Crystal, Case, Functional, Remark, Result
gas-phase DI channel e⁻ + CH2FO → 2e⁻ + CH2F⁺ + O, parent molecule: fluoromethoxy radical, ωB97M-V//ωB97X-D3(BJ), not checked against measurements, thermochemical threshold at 0 K 13.38 eV
V_O in a-In-Ga-Zn-O (In:Ga:Zn = 4:2:3), "Δμ = 0 relative to ½O2, EF = CBM, sample 1 with 168 atoms", DD-PBE0, a learned potential made the glass; not checked against measurements, "ΔEf of the most stable configuration among the sites, q = 0 2.75 eV"
(100)-cut slab of θ-Al2O3 (C2/m) with 6 cationic layers and vacuum on both sides, "indexed on a 11.8 × 2.9 × 5.6 Å cell, 2×1 cell, with 1 × (O added as a peroxide) on each face per 33 Å² cell", r2SCAN+rVV10, not checked against measurements; the k-mesh can miss a band edge, ionization energy averaged over both surfaces 7.23 eV; average electron affinity (EA) of the top and bottom surfaces 2.04 eV; theoretical bandgap (counting any surface states) 5.19 eV
"O-deficient antipolar orthorhombic (Pbca) HfO2 with 1.56% of the O sites vacant, uncompensated", "epitaxially matched to polar-phase (111) at 0% in-plane biaxial strain, oriented to minimize its own energy, Hf32O63 cell", r2SCAN+rVV10, -, "mean Hf charge state from Bader partitioning, positive for electron loss 2.69 e; mean O charge state from Bader partitioning, positive for electron loss -1.37 e"
amorphous InGaZnO4 quenched at 270 K/ps, "In atom (bonded to 6 O at 2.08 to 2.49 Å), no defects, quench #4", DFT-r2SCAN, "such values missed their lab check, which had only other elements; a learned potential made the glass", ¹¹⁵In NQCC (C_Q) -199 MHz; quadrupolar asymmetry parameter ηQ 0.79
amorphous TiO2 surface with an OH density of 4.1 nm⁻², "reaction O-H* + Hf(NMe2)4 → O-Hf(NMe2)3* + HNMe2 (Hf(NMe2)4 = tetrakis(dimethylamido)hafnium) at a full inhibitor layer of aniline (bound by aniline + OH* → C6H6N* + H2O; 2.7 per nm²), cell footprint 1.46 nm²", optB88-vdW//r2SCAN+rVV10, "not checked against measurements; a surface atom is drawn up, over an unknown barrier; one patch of a glass that a learned potential made", "energy of the adsorbed products relative to the separated reactants -2.39 eV; ΔE, separated reactants → separated products -0.82 eV"
one substitutional boron atom on the molybdenum sublattice 2.3 Å beneath the Mo/Si-terminated (110) facet of tetragonal-phase MoSi2, B shifts off the site during geometry optimization, RPBE on rescaled rev-vdW-DF2 geometries, "the same calculation in rev-vdW-DF2 missed its lab check on pure metals; metastable, as the impurity lies lower away from the site; reference state: metastable, as the impurity lies lower away from the site", "solute segregation energy (zero at the corresponding site 4.6 Å deep, negative where this site is more stable) -0.88 eV"
α-cristobalite SiO2(101) with 4.9 single silanols per nm², "Hf atom (in C6H18HfN3OZn; bonded to O and 3 N) of the adsorbed product of the step Zn-O-H* + Hf(NMe2)4 → Zn-O-Hf(NMe2)3* + HNMe2 (earlier: ZnMe2 binds at O-H and loses Me as CH4, then H2O replaces the grafted group's Me with OH, releasing CH4), coverage 0.61 per nm²", r2SCAN ΔSCF on r2SCAN+rVV10 geometries, not checked against measurements; the product may have lower forms; less sure for a transition metal in a compound, Hf 4f7/2 CLS (reference: Hf bonded to 4 N in gas-phase TDMAHf) 0.86 eV; initial-state part of the Hf 4f7/2 shift (relative to Hf bonded to 4 N in gaseous Hf(NMe2)4) 1.21 eV; final-state (screening) part of the Hf 4f7/2 shift (relative to Hf bonded to 4 N in gaseous Hf(NMe2)4) -0.35 eV